First-principles data

Crystal	Space group	Method	Remark	Mixing energy relative to Ba2MgS2Br2 and Sr2MgS2Br2 in the I4/mmm structure [meV/atom]
BaSr3Mg2S4Br4	Amm2	DFT (PBEsol)	doubtful: the cell and its end members may not have kept one structure	1.826